Calculated properties

| Formula | Case | Functional | Remark | Result |
|---|---|---|---|---|
| polar orthorhombic (Pca21) HfO2 with Ti on 6.25% of the cation sites | (111) film at -2% biaxial strain, one quasi-random Hf30Ti2O64 cell, single domain, axis 1 the long one and 3 along the polarization as counted from fluorite | PBEsol | not checked against measurements | elastic modulus C11 433 GPa; elastic modulus C22 410 GPa; elastic modulus C33 389 GPa; elastic modulus C23 139 GPa; elastic modulus C13 136 GPa; elastic modulus C12 179 GPa |
| Lu/Ta co-substituted Pca2₁ HfO2 (Lu on 3.12% of cation sites, Ta on 3.12% of cation sites) | mechanically free, single Hf30LuTaO64 SQS, monodomain, long axis as 1, polarization as 3, sign of P taken from the fluorite reference | LDA | not checked against measurements | elastic modulus C11 427 GPa; elastic modulus C22 416 GPa; elastic modulus C33 399 GPa; elastic modulus C23 140 GPa; elastic modulus C13 134 GPa; elastic modulus C12 171 GPa |
| polar orthorhombic (Pca21) HfO2 with Ti on 3.12% of the cation sites | mechanically free, single Hf31TiO64 SQS, monodomain, long axis as 1, polarization as 3, sign of P taken from the fluorite reference | r²SCAN | not checked against measurements | elastic modulus C11 362 GPa; elastic modulus C22 410 GPa; elastic modulus C33 405 GPa; elastic modulus C23 128 GPa; elastic modulus C13 99 GPa; elastic modulus C12 134 GPa |
| wurtzite AlN with Li on 2.08% of the cation sites and Si on 4.17% of the cation sites | stress-free, one quasi-random Al45Si2LiN48 cell, single domain | HSE06 | not checked against measurements | elastic modulus C11 400 GPa; elastic modulus C12 138 GPa; elastic modulus C13 108 GPa; elastic modulus C33 371 GPa; elastic modulus C44 121 GPa |
| Ca/Ti co-substituted wurtzite GaN with cation-site fractions of 8.33% Ca and 8.33% Ti | (0001) layer biaxially strained by -2%, one quasi-random Ga40Ca4Ti4N48 structure, one polar domain | r2SCAN+rVV10 | not checked against measurements | elastic modulus C11 329 GPa; elastic modulus C12 157 GPa; elastic modulus C13 116 GPa; elastic modulus C33 343 GPa; elastic modulus C44 73 GPa |
| polar orthorhombic (Pca21) Hf0.5Zr0.5O2 with Ca on 3.12% of the cation sites and compensating vacancies on 1.56% of the O sites | one Zr16Hf15CaO63 quasi-random supercell as a single-domain (001) film, equibiaxial strain of +2%, Voigt axes set with 1 on the long axis and 3 on the polarization vector counted from the fluorite structure | PBEsol | not checked against measurements | elastic modulus C11 256 GPa; elastic modulus C22 346 GPa; elastic modulus C33 336 GPa; elastic modulus C23 107 GPa; elastic modulus C13 79 GPa; elastic modulus C12 81 GPa |
| Li/Ga co-substituted wurtzite ZnO with cation-site fractions of 4.17% Li and 4.17% Ga | no applied stress, one SQS realization with cell contents Zn44Li2Ga2O48, uniformly poled (one domain) | LDA | not checked against measurements | elastic modulus C11 213 GPa; elastic modulus C12 131 GPa; elastic modulus C13 115 GPa; elastic modulus C33 227 GPa; elastic modulus C44 38 GPa |
| polar orthorhombic (Pca21) HfO2 with Sm on 18.8% of the cation sites and compensating vacancies on 4.69% of the O sites | mechanically free, single Hf26Sm6O61 SQS, monodomain, long axis as 1, polarization as 3, sign of P taken from the fluorite reference | r²SCAN | not checked against measurements; the polar phase is strongly distorted | elastic modulus C11 332 GPa; elastic modulus C22 377 GPa; elastic modulus C33 373 GPa; elastic modulus C23 131 GPa; elastic modulus C13 111 GPa; elastic modulus C12 124 GPa |